DFT results

Q: What does r2SCAN+rVV10 give for an unsupported (011) nanosheet comprising 8 cationic layers of orthorhombic Pca21-Hf0.5Zr0.5O2 (polar c axis, alternating Hf and Zr planes, 1 O per 37 Å² cell on each surface replaced by 2 F apiece, surfaces labeled by the as-cut polarization) (remark: not checked against measurements; the film left that phase as it relaxed, and what it became depends on the search)?
A: The excess normal force per unit width per face along the 5.25 Å cell edge (positive in tension) is -1.59 N/m, the surface excess stress per side of the slab, at right angles to the 5.25 Å cell axis (negative if compressive) is 0.20 N/m and the magnitude of the excess shear force per unit length per face along the 5.25 Å cell edge is 0.70 N/m.